First-principles data

1. monoclinic ZrO2 (P21/c), Au on Zr's site, charge 0, spin 1/2, about C1 symmetry, nucleus: Zr with 7 O at 2.08 to 2.18 Å, 2.08 Å from the atom with the most spin: PBEsol on HSE06 geometries (remark: this charge is never the stable one; the isotropic part is numerically unsure by about 3 MHz; the isotropic part lacks core polarization) isotropic hyperfine parameter a for zirconium-91 11.1 MHz
2. ordered Hf0.5Zr0.5O2 (Pc), Y–Ga complex (Y(Zr)–Ga(Hf)), polar orthorhombic phase, Hf and Zr in alternate (001) planes, charge -1, spin 1/2, about C1 symmetry, nucleus: Zr with 7 O at 2.00 to 2.30 Å, 3.15 Å from the atom with the most spin: r²SCAN on HSE06 geometries (remark: this charge is never the stable one; the isotropic part is numerically unsure by about 3 MHz; the isotropic part lacks core polarization; in a test radical the isotropic part was over 25% off the all-electron value) isotropic hyperfine parameter a for zirconium-91 1.94 MHz